ZrTi3Si4 [Pm] / optB88-vdW / formation energy -0.7 eV/atom
AlCNNb3 [P-3m1] / SCAN+rVV10 (remark: doubtful: it includes the strain energy of another functional's geometry) / formation energy -0.8 eV/atom
GaSbO4 [P2/c] / r²SCAN / formation energy -1.8 eV/atom
Al2GaIr2PdTi3 [Amm2] / HSE / formation energy -1.0 eV/atom
CsIO6Ti [P312] / r2SCAN+D3(BJ) / formation energy -1.7 eV/atom
Ag2AlGaS3Te [P1] / GGA-PBEsol / formation energy -0.5 eV/atom
CuGeNb2 [P4/mmm] / rSCAN (remark: doubtful: it includes the strain energy of another functional's geometry) / formation energy -0.2 eV/atom
Cu4LiTi [F-43m] / HSE / formation energy 0.1 eV/atom
C4CuGaN2P2 [Cmm2] / GGA-PBEsol / formation energy 0.7 eV/atom
Sn2Y2Cu2As3P [Cm] / GGA-PBEsol / formation energy -0.6 eV/atom
Ga2CO [P-4m2] / r²SCAN / formation energy -0.7 eV/atom
CN3NbW3 [P-6m2] / WC (remark: doubtful: it includes the strain energy of another functional's geometry) / formation energy -0.6 eV/atom